[DFT (PBEsol)] Zn substituting for Al at the (101)[010] symmetric tilt grain boundary in θ-CuAl2, 1.08 solute atoms per nm² (remark: not checked against measurements; a lower structure of the clean boundary exists): E_seg (best site, relative to the matching site in bulk CuAl2, negative if bound) = -0.23 eV